When the ligand transfer F* + HBr → Br* + HF, which hands Br to a top Li atom (originally bonded to 5 F) on (100) LiF surface (1.18 nm² surface cell) is calculated with transition-state theory on HSE06-D3(BJ)//r2SCAN+rVV10 (remark: r2SCAN+rVV10 missed its lab check on barriers; a lower path may exist; the saddle may be that of another motion), the log10 r (r in s⁻¹ per free site) from the gas phase at 1 Torr, 150 °C is -1.7, the log10 r (r in s⁻¹ per free site) from the gas phase at 1 Torr, 250 °C is -0.8, the log10 r (r in s⁻¹ per free site) from the gas phase at 1 Torr, 350 °C is -0.2, the log10 of the kinetic constant in s⁻¹ for the adsorbed molecule passing over the barrier at 150 °C is 4.0, the log10 of the kinetic constant in s⁻¹ for the adsorbed molecule passing over the barrier at 250 °C is 5.7 and the log10 of the kinetic constant in s⁻¹ for the adsorbed molecule passing over the barrier at 350 °C is 6.8.
When Hf(NMe2)4 adsorbed on bare anatase TiO2(001) (molecular adsorbate, areal density 0.78 nm⁻²) is calculated with RPBE-D3//r2SCAN+rVV10 (remark: not checked against measurements; the real surface's reconstruction is left out; the surface is metastable, as it has a lower form; at best metastable, as a reacted form is lower in r2SCAN+rVV10; a bond of the surface opens), the Ead (negative values indicate attraction to the surface) is -4.02 eV.
When the etch step SF6(g) → 4 F (each on 1 Si) + SF2 (on 1 C) (SF6 breaking its S-F bond) on bare 4H-SiC(11-20) (1.07 nm² surface cell) is calculated with HSE06-D3(BJ)//r2SCAN+rVV10 (remark: not checked against measurements; a spin crossing wasn't calculated), the E(TS) − E(adsorbed state) is 0.47 eV, the relative energy of the transition state, with the separated reactants as zero is 0.16 eV and the effective activation energy Ea,eff (largest uphill climb from any state to a later one) is 0.47 eV.
When P63mc GaN containing 2.7×10²¹ cm⁻³ of Zr_Ga substitutional defects (6.25% of Ga sites) (neutral dopants arranged periodically, fixed undoped r2SCAN cell, without spin-orbit interaction) is calculated with DFT-r2SCAN (remark: not checked against measurements; dopant states pin the Fermi level, so the carrier count is an estimate), the dopant scattering strength for electrons 1.21 eV from the band edge at scattering vector 0.61 Å⁻¹, as rms matrix element times cell volume is 26 eV Å³.
We ran TASK on r2SCAN geometries on V-substituted SiGe (F-43m, 3.12% V occupancy on the Ge site, 7.3×10²⁰ cm⁻³) (non-SOC calculation, ordered alloy host at its undoped r2SCAN lattice constants, periodic neutral impurity array) (remark: not checked against measurements) and found that its conduction valley offset ΔEL from the band edge (undoped host) is 0.541 eV.
When Ta substituting for Ga in monoclinic Ga2O3 (6-fold O-coordinated Ga site, mean distance 2.00 Å, total magnetic moment 0 μB for q = +2 and 1 μB for q = +1) is calculated with DFT-r2SCAN (remark: one charge would lose its carrier to a band; the host also self-traps holes; from an extrapolated curve; such barriers missed their lab check, and real ones can be far lower), the Marcus activation energy for hole capture by the defect in charge state +1 is 1.37 eV.
When the second intermediate in the aqueous cleavage of the Si-H bond of SiH(SiH3)(OH)-H (a cluster model of silicon) by OH⁻ (3 further explicit waters, etchant at 1 mol/L, associative path; at this point: with the bond broken and a new group on the center) is calculated with B3LYP-D4/C-PCM, the Si-H bond distance (bond to the leaving group) is 3.457 angstrom.
When an O atom (bonded to 4 In; 3.51 Å from the defect) at interstitial H (charge -1; as a hydroxyl; nearest metals In at 2.6 Å, In at 2.7 Å, In at 2.7 Å, In at 3.0 Å and In at 3.1 Å) in a-In-Zn-O (cation ratio In:Zn = 5:1) is calculated with DFT-r2SCAN (remark: such values missed their lab check; a learned potential made the glass; it may ionize in a larger cell; metals trap two of the electrons, and in HSE06 such forms are almost never as stable as charge +1; includes a lasting rearrangement of the glass), the electric quadrupole coupling constant C_Q of the O-17 nucleus is -2.42 MHz and the quadrupolar asymmetry is 0.89.
We ran r2SCAN+rVV10 on a shorted capacitor of wurtzite ZnO (0001) between Ti(0001) electrodes (8 cation planes thick, hcp Ti strained to fit the film, single domain) (remark: this method missed its lab check; an electrode reconstructed; an interface reacted; carriers spilled into the film in r2SCAN+rVV10, so barriers and fields reflect a pinned band edge, not the interface; includes any change in the interface's bonding) and found that its Φn(P away from electrode) − Φn(P toward electrode) is -0.69 eV and its λ_eff is -0.034 angstrom.
We ran CCSD(T)//ωB97X-D3(BJ) on the gas-phase DEA channel Mo(C4H6)(CO)2 + e⁻ → Mo(C4H6)(CO)⁻ + CO (ligand: butadiene) (remark: not checked against measurements; a ground state's spin is unsure) and found that its Eth (thermochemical, 0 K) is 0.90 eV.
We ran PBEsol ΔSCF on r2SCAN+rVV10 geometries on a surface O atom (bonded to Hf, and to Mo of the adsorbate; accepting an H bond from O; 0.3 Å above the adsorbate-free surface's top heavy atom; one of 2 alike) beside the adsorbed product of the step O-H* + O-MoO2Cl* → (O)2MoO2* + HCl (earlier: MoO2Cl2 binds at O-H and loses Cl as HCl) on hydroxylated monoclinic HfO2(-111) surface (2.3 terminal OH/nm², 2.3 bridging OH/nm²) (coverage = 0.76/nm2) (remark: its lab check passed, but had no case like this; the product may have lower forms) and found that its O 1s binding energy (referenced to the vacuum level of the adsorbate-free surface, calibrated to one measured line) is 535.37 eV and its O 1s chemical shift referenced to the substrate's own O 1s line is 0.02 eV.
We ran DFT-HSE06 on the complex formed by the Al vacancy and Zn substituting for Al in w-AlN (charge 0, spin 1, about Cs symmetry, nucleus: Al with 4 N at 1.87 to 1.88 Å, 5.11 Å from the atom with the most spin, mean of 2 alike) (remark: the ground state is unsure; may be spin-contaminated; the isotropic part lacks core polarization) and found that its a_iso(²⁷Al) is -14.6 MHz and its b(²⁷Al) = (A∥ − A_iso)/2 is 0.67 MHz.
When an In atom (bonded to 3 C, and to N of the surface) of intact adsorbed InMe3 on clean GaN(10-10) (coverage = 1.01/nm2) is calculated with HSE06 ΔSCF on r2SCAN+rVV10 geometries (remark: not checked against measurements; at best metastable, as a reacted form is lower), the ΔCEBE(In 3d5/2) relative to In bonded to 3 C in gas-phase InMe3 is -1.89 eV.
When a Hf atom (bonded to 7 O at 2.02 to 2.71 Å; bonded to the added O; 1.6 Å into the amorphous HfO2 from the interface) at interstitial O (charge 0; 1.8 Å into the amorphous HfO2 from the interface) in a stack of bilayer of a-HfO2 on top of a-SiO2 is calculated with PBEsol ΔSCF on HSE06 geometries (remark: atoms' shifts narrowly missed their lab check; one small model of the interface; includes a wider rearrangement of the stack; atoms move off their sites; the frozen core made Hf's shifts 21% too large in test molecules), the Hf 4f binding energy shift with respect to the same atom without the defect is 0.18 eV, the initial-state part of the defect-induced Hf 4f BE shift (same atom, with vs. without the defect) is 0.21 eV and the final-state component of the Hf 4f CLS vs. the same atom in the defect-free cell is -0.03 eV.
We ran r2SCAN+rVV10 on a supported Ir_2 cluster on bare m-WO3(001) (unreacted on the surface) (remark: this method missed its lab check; an atom lies within the surface) and found that its energy change on going from the flat-lying to the heaped or upright form is 0.50 eV.
We ran rev-vdW-DF2 on r2SCAN+rVV10 geometries on one Kr atom in amorphous-phase Zr2Al2O7 (energetically preferred site in one glass model, centered 1.58 Å from the nearest atom of the unperturbed network, closest approach Kr–O at 2.58 Å) (remark: not checked against measurements; a learned potential made the glass; bonds of the glass change) and found that its energy of solution from the gas phase (negative if energetically favourable) is 3.10 eV.